PBEsol on HSE06 geometries gives Ti substituting for Ga in zinc blende gallium arsenide (charge -1, spin 1, about Td symmetry, nucleus: As with 3 Ga at 2.42 to 2.43 Å and 1 Ti at 2.54 Å, 2.54 Å from the atom with the most spin, mean of 4 alike) a quadrupole coupling eQVzz/h of ⁷⁵As of -104 MHz and a net spin on the atom (in its Voronoi cell) of 0.024 electrons.